crystal; symmetry; case; functional; remark; result
alpha-quartz SiO2; -; substitutional Hg on the Si site, charge +1, spin 3/2, about C1 symmetry, nucleus: O with 1 Si at 1.67 Å, with the most spin, mean of 2 alike; HSE06; "a lower, rearranged state exists; the ground state is unsure"; "isotropic ¹⁷O hyperfine coupling a -14.4 MHz; axial ¹⁷O hyperfine coupling b (A∥ = a + 2b) -43.5 MHz; quadrupole coupling eQVzz/h of ¹⁷O -15.2 MHz; field-gradient asymmetry η 0.49; net spin on the atom (in its Voronoi cell) 0.899 electrons; net s spin on the atom (in its PAW sphere) 0.012 electrons"
HfZrO4; Pc; substitutional Zn on the Hf site, polar orthorhombic phase, Hf and Zr in alternate (001) planes, charge -1, spin 1/2, about C1 symmetry, nucleus: O with 1 Zn at 2.09 Å, 1 Hf at 2.26 Å and 1 Zr at 2.28 Å, with the most spin; HSE06; this charge is never the stable one; "isotropic ¹⁷O hyperfine coupling a -49.1 MHz; axial ¹⁷O hyperfine coupling b (A∥ = a + 2b) -126 MHz; quadrupole coupling eQVzz/h of ¹⁷O -14.1 MHz; field-gradient asymmetry η 0.10; net spin on the atom (in its Voronoi cell) 0.852 electrons; net s spin on the atom (in its PAW sphere) 0.012 electrons"
monoclinic ZrO2; P2_1/c; substitutional Ga on the Zr site, charge +1, spin 1, about C1 symmetry, nucleus: O with 3 Zr at 2.08 to 2.18 Å and 1 O at 2.32 Å, 5.13 Å from the atom with the most spin; PBEsol on HSE06 geometries; a lower, rearranged state exists; "isotropic ¹⁷O hyperfine coupling a -13.3 MHz; axial ¹⁷O hyperfine coupling b (A∥ = a + 2b) -20.5 MHz; quadrupole coupling eQVzz/h of ¹⁷O -3.79 MHz; net spin on the atom (in its Voronoi cell) 0.267 electrons"
monoclinic HfO2; -; substitutional Ta on the Hf site next to substitutional Y on the Hf site, charge +1, spin 1/2, about C1 symmetry, nucleus: O with 3 Hf at 2.03 to 2.15 Å, 2.76 Å from the atom with the most spin; DD-PBE0 on HSE06 geometries; -; "isotropic ¹⁷O hyperfine coupling a -9.15 MHz; axial ¹⁷O hyperfine coupling b (A∥ = a + 2b) -10.3 MHz; quadrupole coupling eQVzz/h of ¹⁷O -1.31 MHz; net spin on the atom (in its Voronoi cell) 0.059 electrons"
4H-SiC; -; substitutional Ti on the Si site next to an O interstitial, 4H polytype, charge -1, spin 1/2, on the quasi-cubic site of Si, about Cs symmetry, nucleus: O with 1 C at 1.40 Å, 1 Si at 1.62 Å and 1 Ti at 1.95 Å, part of the defect, 1.95 Å from the atom with the most spin; r2SCAN on HSE06 geometries; "this charge is never the stable one; sensitive to the k-mesh; in a test radical the isotropic part was over 25% off the all-electron value"; "isotropic ¹⁷O hyperfine coupling a -21.9 MHz; axial ¹⁷O hyperfine coupling b (A∥ = a + 2b) -0.78 MHz"
B1 MgO; -; substitutional Sc on the Mg site next to a Mg-site vacancy, charge 0, spin 1/2, about Cs symmetry, nucleus: O with 6 Mg at 2.08 to 2.14 Å, 2.93 Å from the atom with the most spin; r2SCAN on HSE06 geometries; "HSE06, which gave the structure, may spread the hole too far; in a test radical the isotropic part was over 25% off the all-electron value"; "isotropic ¹⁷O hyperfine coupling a -4.38 MHz; axial ¹⁷O hyperfine coupling b (A∥ = a + 2b) -6.57 MHz"
sapphire (Al2O3); -; substitutional Cl on the O site next to substitutional Ge on the Al site, charge +1, spin 1/2, about C1 symmetry, nucleus: O with 3 Al at 1.86 to 1.98 Å and 1 Ge at 1.95 Å, 1.95 Å from the atom with the most spin; r2SCAN on HSE06 geometries; "this charge is never the stable one; in a test radical the isotropic part was over 25% off the all-electron value"; "isotropic ¹⁷O hyperfine coupling a -114 MHz; axial ¹⁷O hyperfine coupling b (A∥ = a + 2b) -19.8 MHz"
cubic Y2O3; -; substitutional Ge on the Y site next to substitutional Ge on the Y site, charge -1, spin 1/2, on the Y site with 6 O at a mean 2.28 Å and the Y site with 6 O at a mean 2.28 Å, about C1 symmetry, nucleus: O with 3 Y at 2.15 to 2.24 Å, 2.86 Å from the atom with the most spin; r2SCAN on HSE06 geometries; "this charge is never the stable one; in a test radical the isotropic part was over 25% off the all-electron value"; "isotropic ¹⁷O hyperfine coupling a -61.1 MHz; axial ¹⁷O hyperfine coupling b (A∥ = a + 2b) -14.1 MHz"
wurtzite ZnO; P6_3mc; substitutional Tc on the Zn site, charge +2, spin 1/2, about Cs symmetry, nucleus: O with 3 Zn at 2.02 Å and 1 Tc at 2.09 Å, 2.09 Å from the atom with the most spin; DD-PBE0 on HSE06 geometries; "the ground state is unsure; rough, as it's sensitive to the k-mesh"; "isotropic ¹⁷O hyperfine coupling a -0.39 MHz; axial ¹⁷O hyperfine coupling b (A∥ = a + 2b) -5.70 MHz"
monoclinic Ga2O3; -; substitutional Ir on the Ga site, charge +2, spin 1, on the Ga site with 6 O at a mean 2.00 Å, about Cs symmetry, nucleus: O with 2 Ga at 1.90 to 2.03 Å and 1 Ir at 1.94 Å, 1.94 Å from the atom with the most spin, mean of 2 alike; DD-PBE0 on HSE06 geometries; -; "isotropic ¹⁷O hyperfine coupling a -10.1 MHz; axial ¹⁷O hyperfine coupling b (A∥ = a + 2b) -13.9 MHz; quadrupole coupling eQVzz/h of ¹⁷O -4.93 MHz; net spin on the atom (in its Voronoi cell) 0.158 electrons"
HfSiO4; I41/amd; Co on Hf's site, charge 0, spin 5/2, about Cs symmetry, nucleus: O with 1 Si at 1.62 Å, 1 Co at 2.10 Å and 1 Hf at 2.10 Å, 2.1 Å from the atom with the most spin, mean of 2 alike; HSE06; -; "isotropic ¹⁷O hyperfine coupling a -10.8 MHz; axial ¹⁷O hyperfine coupling b (A∥ = a + 2b) -4.86 MHz; quadrupole coupling eQVzz/h of ¹⁷O 3.62 MHz; field-gradient asymmetry η 0.25; net spin on the atom (in its Voronoi cell) 0.130 electrons; net s spin on the atom (in its PAW sphere) 0.007 electrons"
zircon-type ZrSiO4; -; oxygen divacancy, charge -3, spin 1/2, about C1 symmetry, nucleus: O with 1 Si at 1.62 Å and 2 Zr at 2.11 to 2.28 Å, 2.28 Å from the atom with the most spin; DD-PBE0 on HSE06 geometries; -; "isotropic ¹⁷O hyperfine coupling a -5.10 MHz; axial ¹⁷O hyperfine coupling b (A∥ = a + 2b) -3.83 MHz; quadrupole coupling eQVzz/h of ¹⁷O -3.16 MHz; net spin on the atom (in its Voronoi cell) 0.040 electrons"
rutile TiO2; P4_2/mnm; substitutional Pt on the Ti site, charge +2, spin 1, about C1 symmetry, nucleus: O with 3 Ti at 1.91 to 2.00 Å, 2.76 Å from the atom with the most spin; r2SCAN on HSE06 geometries; in a test radical the isotropic part was over 25% off the all-electron value; "isotropic ¹⁷O hyperfine coupling a -3.01 MHz; axial ¹⁷O hyperfine coupling b (A∥ = a + 2b) -1.50 MHz"
bixbyite In2O3; -; substitutional Al on the In site next to substitutional N on the O site, charge +2, spin 1/2, on the In site with 6 O at a mean 2.19 Å, about C1 symmetry, nucleus: O with 1 Al at 1.96 Å and 3 In at 2.17 to 2.22 Å, 2.82 Å from the atom with the most spin; r2SCAN on HSE06 geometries; in a test radical the isotropic part was over 25% off the all-electron value; "isotropic ¹⁷O hyperfine coupling a -11.2 MHz; axial ¹⁷O hyperfine coupling b (A∥ = a + 2b) -4.38 MHz"
argutite (GeO2); -; substitutional Cu on the Ge site, charge -2, spin 1/2, about C2h symmetry, nucleus: O with 2 Ge at 1.79 Å and 1 Cu at 2.05 Å, 2.05 Å from the atom with the most spin, mean of 2 alike; PBEsol on HSE06 geometries; -; "isotropic ¹⁷O hyperfine coupling a 11.3 MHz; axial ¹⁷O hyperfine coupling b (A∥ = a + 2b) -4.13 MHz; quadrupole coupling eQVzz/h of ¹⁷O 7.08 MHz; net spin on the atom (in its Voronoi cell) 0.015 electrons"
InGaZnO4; P2/m; Mn on Ga's site, Ga and Zn ordered in rows, charge -1, spin 5/2, about Cs symmetry, nucleus: O with 2 Zn at 1.93 Å, 1 Ga at 2.01 Å and 1 Mn at 2.06 Å, 2.06 Å from the atom with the most spin; PBEsol on HSE06 geometries; -; "isotropic ¹⁷O hyperfine coupling a -9.13 MHz; axial ¹⁷O hyperfine coupling b (A∥ = a + 2b) -0.99 MHz; quadrupole coupling eQVzz/h of ¹⁷O 1.01 MHz; net spin on the atom (in its Voronoi cell) 0.086 electrons"
sinoite (Si2N2O); -; substitutional Mn on the Si site, charge +1, spin 1, about C1 symmetry, nucleus: O with 1 Si at 1.66 Å and 1 Mn at 1.68 Å, 1.68 Å from the atom with the most spin; HSE06; -; "isotropic ¹⁷O hyperfine coupling a -1.73 MHz; axial ¹⁷O hyperfine coupling b (A∥ = a + 2b) 4.19 MHz; quadrupole coupling eQVzz/h of ¹⁷O -4.88 MHz; field-gradient asymmetry η 0.14; net spin on the atom (in its Voronoi cell) 0.013 electrons; net p spin on the atom (in its PAW sphere) -0.003 electrons"
hexagonal La2O3; P-3m1; Ge on La's site next to interstitial O, charge 0, spin 1/2, about C1 symmetry, nucleus: O with 1 O at 2.19 Å and 5 La at 2.49 to 2.88 Å, with the most spin; HSE06; this charge is never the stable one; "isotropic ¹⁷O hyperfine coupling a -88.2 MHz; axial ¹⁷O hyperfine coupling b (A∥ = a + 2b) -87.6 MHz; quadrupole coupling eQVzz/h of ¹⁷O -9.37 MHz; field-gradient asymmetry η 0.08; net spin on the atom (in its Voronoi cell) 0.571 electrons; net s spin on the atom (in its PAW sphere) 0.015 electrons"